Crystal  Symmetry  Theory  net magnetic moment μ [Bohr magnetons per atom]
GaSbO4  P2_1/c  r2SCAN meta-GGA  0.0